Computed values

rev-vdW-DF2//r²SCAN+rVV10 predicts that the reaction Al(Me2amd)3* → Al vacancy + Al(Me2amd)3(g) (Me2amd = N,N'-dimethylacetamidinate) at a top Al atom (originally bonded to 3 O and 3 F) on surface-fluorinated α-Al$_{2}$O$_{3}$(0001), 15.3 F nm⁻² (1.37 nm² cell) (remark: not checked against measurements; a state may be metastable) has an energy required for desorption of the etch product of 0.77 eV.
ωB97M-V//r²SCAN+rVV10 predicts that the reaction ZrCl* + 3 F* → Zr vacancy + ZrF3Cl(g) at a top Zr atom (originally bonded to already come out onto the surface, 6.4 Å from its site, and has 6 F) on fluorinated ($\bar{1}$11) facet of m-ZrO$_{2}$ carrying 18.0 F per square nanometre (in a rebuilt form of the surface, 1.33 nm² cell) (remark: not checked against measurements; the surface has many rebuilt forms, and lower ones may exist; the surface is metastable, as it has a lower form) has an energy required for desorption of the etch product of 2.52 eV.
RPBE//r²SCAN+rVV10 gives the reaction Hf(NH3)* + 4 F* → Hf vacancy + HfF4(NH3)(g) at a top Hf atom (originally bonded to 5 F and 1 O) on amorphous HfO2 with 6.7 F per nm² (1.19 nm² cell) (remark: not checked against measurements; a state may be metastable; one patch of a glass that a learned potential made; the surface is metastable, as it has a lower form) an energy required for desorption of the etch product of 1.15 eV.
r²SCAN+rVV10 gives the reaction Al(SCH3)3* → Al(SCH3)3(g) at the added Al atom (originally bonded to 5 F) on α-AlF$_{3}$(01$\bar{1}$2) decorated with a single added AlF$_{3}$ unit (1.92 nm² cell) (remark: not checked against measurements) an energy required for desorption of the etch product of 3.73 eV.
r²SCAN+rVV10 predicts that the reaction Hf(HCOO)3* + F* → Hf vacancy + HfF(HCOO)3(g) at a top Hf atom (originally bonded to 6 F) on HfF4(100) (1.52 nm² cell) (remark: not checked against measurements) has an energy required for desorption of the etch product of 5.31 eV.
HSE06-D3(BJ)//r²SCAN+rVV10 predicts that the reaction Hf(tfac)* + 3 F* → Hf vacancy + HfF3(tfac)(g) (tfac = trifluoroacetylacetonate) at a top Hf atom (originally bonded to 6 F) on HfF$_{4}$(100) surface (1.52 nm² cell) (remark: not checked against measurements) has an energy required for desorption of the etch product of 3.96 eV.
r²SCAN+rVV10 predicts that the reaction GaCl2* + F* → Ga vacancy + GaFCl2(g) at a top Ga atom (originally bonded to 5 F) on GaF$_{3}$ in amorphous form (1.39 nm² cell) (remark: not checked against measurements; a state may be metastable; one site of one small amorphous model) has an energy required for desorption of the etch product of 2.78 eV.
rev-vdW-DF2//r²SCAN+rVV10 predicts that the reaction Co(hfac)* + Cl* → Co vacancy + CoCl(hfac)(g) at a top Co atom (originally bonded to 5 Cl) on CoCl2(10-14) (1.49 nm² cell) (remark: not checked against measurements) has an energy required for desorption of the etch product of 1.32 eV.
HSE06-D3(BJ)//r²SCAN+rVV10 gives the reaction Zr(CH3)* + 3 F* → Zr vacancy + ZrF3(CH3)(g) at a top Zr atom (originally bonded to 6 F) on amorphous ZrF4 (1.39 nm² cell) (remark: not checked against measurements; one site of one small amorphous model) an energy required for desorption of the etch product of 2.69 eV.
rev-vdW-DF2//r²SCAN+rVV10 predicts that the reaction In(tfac)3* + 3 H* (on O) → In vacancy holding 3 H + In(tfac)3(g) (tfac = trifluoroacetylacetonate) at a top In atom (originally bonded to 5 O) on pristine bixbyite In$_{2}$O$_{3}$(111) surface (1.78 nm² cell) (remark: not checked against measurements; a state may be metastable; crowded by its periodic images) has an energy required for desorption of the etch product of 2.88 eV.
rev-vdW-DF2//r²SCAN+rVV10 predicts that the reaction Mg(acac)2* → Mg vacancy + Mg(acac)2(g) at a top Mg atom (originally bonded to 5 F) on MgF$_{2}$(110) surface (1.58 nm² cell) (remark: not checked against measurements; a state may be metastable) has an energy required for desorption of the etch product of 4.00 eV.
RPBE//r²SCAN+rVV10 gives the reaction ZrI2* + 2 F* → Zr vacancy + ZrF2I2(g) at a top Zr atom (originally bonded to already come out onto the surface, 6.4 Å from its site, and has 6 F) on fluorinated ($\bar{1}$11) facet of m-ZrO$_{2}$ carrying 18.0 F per square nanometre (in a rebuilt form of the surface, 1.33 nm² cell) (remark: not checked against measurements; a state may be metastable; the surface has many rebuilt forms, and lower ones may exist; the surface is metastable, as it has a lower form) an energy required for desorption of the etch product of 0.63 eV.
HSE06-D3(BJ)//r²SCAN+rVV10 gives the reaction Ni(CO)* + 2 Cl* → NiCl2(CO)(g) at the added Ni atom (originally bonded to 4 Cl) on NiCl2(10-14) with one added NiCl2 unit (1.44 nm² cell) (remark: not checked against measurements; another spin state is close in energy) an energy required for desorption of the etch product of 1.73 eV.
ωB97M-V//r²SCAN+rVV10 gives the reaction Zn(N2H4)* + 2 F* → Zn vacancy + ZnF2(N2H4)(g) at a top Zn atom (originally bonded to 4 F and 1 O) on fluorinated wurtzite ZnO(10$\bar{1}$0) with 11.9 F/nm² (1.34 nm² cell) (remark: not checked against measurements; the surface is metastable, as it has a lower form) an energy required for desorption of the etch product of 3.10 eV.
r²SCAN+rVV10 gives the reaction GaCl3(py)2* + 3 H* (on O) → Ga vacancy holding 3 H + GaCl3(py)2(g) (py = pyridine) at a top Ga atom (originally bonded to 3 O) on clean (010)-oriented β-Ga$_{2}$O$_{3}$ slab (1.37 nm² cell) (remark: not checked against measurements; a state may be metastable; crowded by its periodic images; the surface is metastable, as it has a lower form) an energy required for desorption of the etch product of 3.12 eV.
HSE06-D3(BJ)//r²SCAN+rVV10 gives the reaction In(CO)* + 3 F* → In vacancy + InF3(CO)(g) at a top In atom (originally bonded to 6 F) on InF3(01-12) (1.17 nm² cell) (remark: not checked against measurements) an energy required for desorption of the etch product of 4.61 eV.
ωB97M-V//r²SCAN+rVV10 predicts that the reaction MgI2* → Mg vacancy + MgI2(g) at a top Mg atom (originally bonded to 5 Cl) on MgCl$_{2}$(10$\bar{1}$4) surface (1.56 nm² cell) (remark: not checked against measurements) has an energy required for desorption of the etch product of 3.06 eV.
r²SCAN+rVV10 predicts that the reaction Zn(THF)* + 2 Cl* → Zn vacancy + ZnCl2(THF)(g) at a top Zn atom (originally bonded to 4 Cl) on δ-ZnCl$_{2}$(100) surface (1.82 nm² cell) (remark: not checked against measurements) has an energy required for desorption of the etch product of 2.44 eV.
r²SCAN+rVV10 gives the reaction Al(C2H5)* + 2 F* → Al vacancy + AlF2(C2H5)(g) at a top Al atom (originally bonded to 4 F and 2 O) on AlOF in amorphous form (in a rebuilt form of the surface, 1.39 nm² cell) (remark: not checked against measurements; one site of one small amorphous model) an energy required for desorption of the etch product of 5.24 eV.
HSE06-D3(BJ)//r²SCAN+rVV10 gives the reaction Li* + F* → Li vacancy + LiF(g) at a top Li atom (originally bonded to 5 F) on LiF(100) surface (1.18 nm² cell) (remark: not checked against measurements) an energy required for desorption of the etch product of 4.22 eV.
ωB97M-V//r²SCAN+rVV10 predicts that the reaction La(acac)* + 2 Cl* → La vacancy + LaCl2(acac)(g) at a top La atom (originally bonded to 8 Cl) on LaCl3(10-10) (1.96 nm² cell) (remark: not checked against measurements) has an energy required for desorption of the etch product of 5.01 eV.